According to harmonic transition-state theory on r²SCAN+rVV10//rev-vdW-DF2, the Co(CO)₄* fragmentation step giving Co(CO)₃* + CO* on an Co(0001) slab (remark: the same calculation in rev-vdW-DF2 missed its lab check on barriers; it probably has a faster way to split; further bonds break past the saddle) has a log10 of the probability of reaction per surface impingement from the gas at 300 °C of 0.0. According to LC-ωPBE-D3(BJ)/SMD//B3LYP-D4, the attack of OH⁻ in water that breaks the Si-Si bond (SiH₂-SiH₂) of cyclic SiH₂(SiH₂)₅ (an a-Si cluster model) (3 additional explicit water molecules, 1 M etchant, associative mechanism) (remark: this method missed its lab check) has a ΔG of the reactant complex vs. separated reactants (25 °C) of 30.3 kJ mol⁻¹, a ΔG_TS1 relative to the sum of the isolated reactants (Si–O bond making, T = 25 °C) of 57.6 kJ mol⁻¹, a Gibbs free energy of the first intermediate (adduct) relative to the separated reactants at 25 °C of 44.2 kJ mol⁻¹, a Gibbs free energy of TS2 (Si–Si bond cleavage) relative to the separated reactants at 25 °C of 67.7 kJ mol⁻¹, a free energy of intermediate 2, with the bond cleaved and a new group on the centre, relative to the isolated reactants at 25 °C of 48.1 kJ mol⁻¹ and a G(TS3, H transfer) − G(isolated reactants) at 25 °C of 50.4 kJ mol⁻¹.